Calculated properties

[DFT (r2SCAN)] monoclinic Ir1 O6 Rh1 Yb2 (C2/m, No. 12): formation energy from the elements = -2.1 eV per atom